Calculated properties

ordered YTe0.75S0.25 (space group R-3m) was studied in r2SCAN+rVV10, where its total DOS at the Fermi energy calculated with SOC equals 0.39 per eV per atom.